| Formula | Case | Functional | Remark | Estimated final outward KE of ejected F following a recoil of 6.529 eV [eV] |
|---|---|---|---|---|
| bare amorphous InGaZnO<sub>4</sub> plus 3.4 HF/nm² | recoil ejection of F from the surface, kick along the outward normal to the F atom, which has 1 F-In bond to the surface and lies 0.90 Å below the highest atom, 1.16 nm² cell at 0 K | r2SCAN molecular dynamics | not checked against measurements; the fragment may still share charge with the slab where its flight was stopped; a learned potential made the glass | 0.34 |